At the ωB97X-D3(BJ) level, gaseous WBr5⁺ (singlet, cation of: tungsten pentabromide) shows a shortest W-Br distance (center to ligand) of 2.343 Å, a longest W-Br distance (center to ligand) of 2.379 Å, a smallest Br-W-Br angle of 90 degrees and a largest Br-W-Br angle of 180 degrees. At the r²SCAN+rVV10 on rev-vdW-DF2 geometries level, an ordered monolayer of the phosphonic acid C4H11O3P (R-PO(OH)2 → RPO3H* + ½ H2, R = butyl) on clean copper (100) surface (remark: not checked against measurements; a small difference, which magnifies errors; at one density or more, a proton has passed between the heads, so the equation gives their average form) shows a reaction energy per added molecule (on going from 4.51 to 5.26 per nm², negative if favourable) of -1.9 eV. According to RPBE + defect scattering theory, a native Al interstitial in AlSc (Pm-3m) (remark: not checked against measurements; may not be converged with the cell's size; a host atom left its site as it relaxed; may depend on the cell's size; another form has nearly the same energy) has a residual resistivity in the dilute limit of 21.8 μΩ cm per at.%. According to HSE06 (partly with r²SCAN force constants) + T-matrix and Boltzmann transport, C at the O position in monoclinic Ga2O3 (threefold-coordinated O site (two tetrahedral Ga neighbors), +4 charge state, C relaxed off-site, resembling an interstitial-vacancy pair, free-carrier scattering neglected, defect concentration 1×10²⁰ cm⁻³) (remark: the same calculation in r2SCAN missed its lab check on dopants that give free carriers; the defect's scattering is probably a little low; the longest shear waves are probably too slow; rough, as an atom is too loosely held to be harmonic) has a mean phonon-defect scattering rate from the force-constant change alone (1 THz) of 120 ns⁻¹. According to harmonic transition-state theory on RPBE//rev-vdW-DF2, the reaction CHCHCCHO* + O* → CHCHCCO* + OH* on Ru(10-15) has a log10 of the forward rate constant in s⁻¹ (200 °C, per site at unit coverages) of -5.5, a log10 of the forward rate constant in s⁻¹ (300 °C, per site at unit coverages) of -2.2, a log10 of the forward rate constant in s⁻¹ (400 °C, per site at unit coverages) of 0.1 and a log10 of the backward rate constant in s⁻¹ (300 °C, per site at unit coverages) of -0.9. At the r²SCAN+rVV10 level, monomeric trimethylaluminum on bare TaC(100) (molecularly adsorbed at 0.78 per nm²) shows a shortest bond from adsorbate C to surface Ta of 2.58 Å, a shortest bond from adsorbate Al to surface C of 2.04 Å and a largest change in Al-C bond length on adsorption of 0.084 Å. According to HSE06 on r²SCAN+rVV10 geometries, an unsupported (100) nanosheet comprising 6 cationic layers of antipolar Pbca-HfO2 (hkl for a 10.0 × 5.2 × 5.0 Å cell, ε_biax = -1.5%, bare) (remark: not checked against measurements; the k-mesh can miss a band edge) has an electron affinity (from the bulk band edge, face with the higher vacuum level) of 2.85 eV and an electron affinity (from the bulk band edge, face with the lower vacuum level) of 2.50 eV. At the r²SCAN level, N_O in amorphous In-Ga-Zn-O (In:Ga:Zn = 2:3:1) (charge 0, with N bonded to Ga at 1.93 Å, In at 2.11 Å, Ga at 2.13 Å) (remark: a learned potential made the glass) shows a Bader charge of that N of -1.14 e. At the rev-vdW-DF2 with HSE06 band edges level, B at the Al position in Al2MgO4 spinel (Fd-3m) (chemical potentials referenced to the elemental phases) (remark: not checked against measurements) shows a formation energy with Fermi level in mid gap of 4.29 eV and a most stable charge with Fermi level in mid gap of 0.00 e. At the r²SCAN+rVV10 level, one H2 molecule in a-C:H with a hydrogen content of 36 at.% (simulation cell C96H54) (at the minimum-energy site of one simulation cell, centre 2.41 Å from the closest atom of the guest-free glass, closest contact H···H = 2.23 Å) (remark: not checked against measurements; the glass is a bond-switching model) shows a solution energy (from the free gas, negative if bound) of -0.12 eV and a zero-point correction to the solution energy of 0.07 eV. At the scalar-relativistic r²SCAN level, an isolated neutral Sn–Sb atom pair (sign convention: + for a positive Sb end, state: lowest found) shows a dipole moment (2.4 Å apart) of -1.23 D. At the B3LYP-D4/C-PCM with no outer waters level, [Cu(C6H4NO2)(H2O)4]⁺(aq) (octahedral, doublet, ligand bound by 1 carboxyl O and 1 ring N; ligand, in any protonation state: picolinate) shows a O-H bond length of the most positive H of 0.972 Å, a zero-point energy of 498.3 kJ/mol and a coordination number of Cu of 6. At the ωB97M-V//ωB97X-D3(BJ) level, the gas-phase dissociation ZnCl(OEt)⁺ → Zn(OEt) + Cl⁺ (remark: not checked against measurements) shows a dissociation energy at 0 K of 8.01 eV. At the rev-vdW-DF2//r²SCAN+rVV10 level, the reaction [S]* + Mo(CO)6 → [S]Mo(CO)5* + CO at a full inhibitor layer of benzenethiol (bound by PhSH → C6H5* + S* + ½ H2; 2.0 per nm²) on pristine Mo(110) (supercell area of 1.54 nm²) (remark: not checked against measurements; an unconfirmed saddle) shows a transition-state energy (relative to the separated reactants) of 0.20 eV and an activation barrier (from the adsorbed state) of 0.61 eV. At the HSE06 on r²SCAN geometries level, an In atom (bonded to 4 O and 1 H; to 5 O without the defect; 1.86 Å from the defect) at an O vacancy holding one H (charge +1; as H on metal; the missing O was bonded to 1 In and 2 Ga; nearest metals Ga at 2.1 Å, In at 2.3 Å, Ga at 2.7 Å, Ga at 3.3 Å and In at 3.5 Å) in In-Ga-O in the amorphous phase (In:Ga at. ratio 3:1) (remark: such values missed their lab check, which had only other elements; a learned potential made the glass) shows a quadrupole coupling C_Q of ¹¹⁵In of -255 MHz. At the r²SCAN+rVV10 level, the etch step HF(g) → F (on 3 Ti) + H (on 3 Ti) (HF breaking its H-F bond) on pristine Ti(0001) surface (cell area 1.19 nm²) (remark: r2SCAN+rVV10's magnetism here may be an artefact) shows a zero-point correction to the reaction energy (from the separated reactants to the product) of -0.01 eV. According to PBEsol on r²SCAN geometries, an In interstitial defect in NiSi (Pnma) (remark: not checked against measurements; it pushes an atom of Ni off its site) has a solution energy (against bulk In) of 3.82 eV. According to LAK on r²SCAN+rVV10 geometries, 2H-WS2 (P63/mmc) with 6.25% of the S atoms replaced by Cl (2.3×10²¹ cm⁻³) (layered bulk, neutral dopants in a periodic supercell, undoped r2SCAN+rVV10 lattice parameters, without SOC) (remark: not checked against measurements; dopant states pin the Fermi level, so the carrier count is an estimate) has a shift of the valence band edge on doping (aligned at the host's cores) of -0.078 eV, a spectral weight kept by the valence band edge of 97 %, a share of the valence band edge on Cl of 0.5 %, a spin splitting of the valence band edge (minority minus majority) of 0.049 eV, a shift of the conduction band edge on doping (aligned at the host's cores) of -0.224 eV and a spectral weight kept by the conduction band edge of 76 %. At the r²SCAN level, O interstitial in amorphous In2O3 (charge -2, as an oxide ion, with O bonded to In at 2.07 Å, In at 2.18 Å, In at 2.24 Å, In at 2.26 Å) (remark: a learned potential made the glass) shows a highest harmonic wavenumber of the defect's atoms, with the host held of 532 cm-1 and a Bader charge of that O of -1.28 e. At the r²SCAN+rVV10 level, the reaction O-H* + SnI4 → O-SnI3* + HI (first ligand exchange) on hydroxylated rutile SnO2(110) with 4.7 terminal OH and 4.7 μ-OH per nm² (surface supercell of 1.29 nm²) (remark: other bonds change too; sensitive to the slab's thickness) shows a length of the new Sn-O bond in the product of 1.97 Å. According to ωB97X-D3(BJ), gaseous MoO2(acac) (name: (acetylacetonato)dioxomolybdenum) has a Hirshfeld charge on the Mo atom of 0.85 e, a Hirshfeld charge on each lone O on the central Mo of -0.41 e, a Hirshfeld charge on the acetylacetonato ligand of -0.04 e, a Hirshfeld spin population on the Mo atom of 0.84, a Hirshfeld spin population on each lone O on the central Mo of 0.03 and a Hirshfeld spin population on the acetylacetonato ligand of 0.09. At the B2GP-PLYP-D3(BJ)//ωB97X-D3(BJ) level, the gas-phase dissociative ionization e⁻ + Sn(NMe2)3 → Sn(NMe2)2⁺ + NMe2 + 2 e⁻ (remark: not checked against measurements) shows a thermochemical threshold energy at 0 K of 7.85 eV. According to HSE06 (partly with r²SCAN force constants) + T-matrix, Cd at the Si position in zinc-blende SiC (in the q = -2 charge state) (remark: not checked against measurements; the defect's scattering is probably a little low; a weak resonance can come from the cell's size; from a small supercell, whose images affect the defect strongly) has a resonant phonon-scattering frequency of 4.1 THz. At the optB88-vdW//rev-vdW-DF2 level, (CH3)3CN on the Al-terminated (110) surface of Al3Ta (remark: the same calculation in rev-vdW-DF2 missed its lab check) shows a formation energy (against CH4(g), NH3(g) and H2(g)) of 1.38 eV. According to rev-vdW-DF2 on r²SCAN+rVV10 geometries, the reaction Hf-O + H2 → Hf-H + H-O of one molecule with one Hf-O bond in glassy HfSiO4 (for one 2.24 Å Hf–O linkage taken as typical, its attacked Hf having 6 bonds to O and its outgoing O having 1 to Si and 2 to Hf, at 104° and 127° to the linkage) (remark: not checked against measurements; a learned potential made the glass; the search is unsure in glasses with a metal) has an energy of the molecule beside the bond before it reacts (relative to the free gas and the empty glass) of -0.03 eV. At the ωB97X-D3(BJ) level, the gas-phase activation of SiH4 by Ir(Me-amd)(CO)2 to give the oxidative addition product IrH(Me-amd)(SiH3)(CO)2 (Me-amd: N,N'-dimethylacetamidinate) shows a Hirshfeld charge on the Ir in the first reactant of 0.06 e, a Si-H distance (reacting bond in the second reactant) of 1.48 Å, a Si-H Mayer bond order (reacting bond in the second reactant) of 0.96 and a Hirshfeld charge on the Si in the second reactant of 0.29 e. At the HSE06 on r²SCAN geometries level, the 18 Ga atoms in non-crystalline In–Ga–Zn oxide with [In]:[Ga]:[Zn] = 2:1:1 (quenched, defect-free, sample ID 7) (remark: such values missed their lab check; a learned potential made the glass) shows a mean size of the quadrupole coupling C_Q of ⁷¹Ga (over all) of 17.8 MHz, a mean size of the quadrupole coupling C_Q of ⁷¹Ga (over the 15 bonded to 4 O) of 18.3 MHz and a mean size of the quadrupole coupling C_Q of ⁷¹Ga (over the 3 bonded to 5 O) of 15.4 MHz. At the r²SCAN with a full core hole level, an O atom (neighbours In at 2.14 Å (which has 5 O), In at 2.18 Å (5 O), In at 2.22 Å (4 O), In at 2.23 Å (5 O); 2.48 Å from the defect) at an O vacancy (charge 0; the missing O was bonded to 3 In; nearest metals In at 1.5 Å, In at 1.9 Å, In at 2.9 Å, In at 3.5 Å and In at 3.7 Å) in non-crystalline In–Ga–Zn oxide with [In]:[Ga]:[Zn] = 4:1:1 (broadened by 1 eV, energy scale aligned to the experimental peak of ZnO) (remark: not checked against measurements; a learned potential made the glass; the structure isn't a minimum in HSE06) shows a peak cross-section of the O K-edge absorption (1st of 2 peaks) of 1.17 Mb and a peak cross-section of the O K-edge absorption (2nd of 2 peaks) of 0.78 Mb. According to optB88-vdW//rev-vdW-DF2, *CH2CHCHC → *CHCHCHC + *H on NbSi2(10-12) (Si-terminated) (remark: not checked against measurements) has a reaction energy (each species adsorbed separately) of -0.42 eV. At the r²SCAN+rVV10 level, one CH4 molecule in glassy Si4O5N2 (static structure, most stable location in one simulation box, center-to-nearest-atom distance in undisturbed glass: 3.24 Å, shortest contact: H···O 2.46 Å) (remark: a learned potential made the glass) shows a Bader charge of the molecule of -0.01 e, a longest bond length in the molecule of 1.092 Å, a largest displacement of an atom of the glass of 0.05 Å and a strain energy of the glass of 0.01 eV. According to ωB97M-V//r²SCAN+rVV10, Si2Cl6 adsorbed on bare α-quartz SiO2(0001), closed by siloxane bridges (coverage 0.70 per nm², intact) (remark: not checked against measurements) has an adsorption energy (negative if bound) of -0.50 eV. According to PBE0-D3(BJ)//ωB97X-D3(BJ), the gas-phase dissociative electron attachment e⁻ + Pt(OH)2 → Pt(OH) + OH⁻ (remark: not checked against measurements; a ground state's spin is unsure) has a thermochemical threshold energy at 0 K of 1.93 eV.